DFT results

Cu2NiSn in P4/nmm | r²SCAN (remark: without LO-TO splitting) | highest phonon wavenumber at q = 0 (without LO–TO splitting) 229 cm^-1
VZrHf4N4 in Cm, #8 | MACE-MPA-0 (machine-learned potential) (remark: without LO-TO splitting) | highest phonon wavenumber at q = 0 (without LO–TO splitting) 582 cm^-1
Al2La4O in I4/mmm, #139 | MACE-MPA-0 (machine-learned potential) (remark: without LO-TO splitting) | highest phonon wavenumber at q = 0 (without LO–TO splitting) 290 cm^-1
ordered GeTe0.5Se0.5 in P4/mmm, #123 | LDA (remark: without LO-TO splitting) | highest phonon wavenumber at q = 0 (without LO–TO splitting) 107 cm^-1
Bi2UO6 in P-3m1, #164 | LDA+U (remark: without LO-TO splitting) | highest phonon wavenumber at q = 0 (without LO–TO splitting) 646 cm^-1
CsGeI2Br in Pmmm | PET-MAD-S 1.6 (machine-learned potential) (remark: without LO-TO splitting) | highest phonon wavenumber at q = 0 (without LO–TO splitting) 128 cm^-1
IrNdAs in I4_1md, #109 | SevenNet-l3i5 (machine-learned potential) (remark: without LO-TO splitting) | highest phonon wavenumber at q = 0 (without LO–TO splitting) 205 cm^-1
ordered Cs0.75Rb0.25Br in Im-3m, #229, keeping the Cs3RbCl4 lattice | GGA-PBEsol (remark: without LO-TO splitting) | highest phonon wavenumber at q = 0 (without LO–TO splitting) 118 cm^-1
Co8Ru in I4/mmm | MACE-MPA-0 (machine-learned potential) (remark: without LO-TO splitting) | highest phonon wavenumber at q = 0 (without LO–TO splitting) 226 cm^-1
Li3KH4Se4 in P2, #3 | GGA-PBEsol (remark: without LO-TO splitting) | highest phonon wavenumber at q = 0 (without LO–TO splitting) 2274 cm^-1
Na2GaH5 in P4/mmm | N12 (remark: without LO-TO splitting) | highest phonon wavenumber at q = 0 (without LO–TO splitting) 1690 cm^-1
Ti2Nb3Cu5 in P4/mmm | GGA-PBEsol (remark: without LO-TO splitting) | highest phonon wavenumber at q = 0 (without LO–TO splitting) 247 cm^-1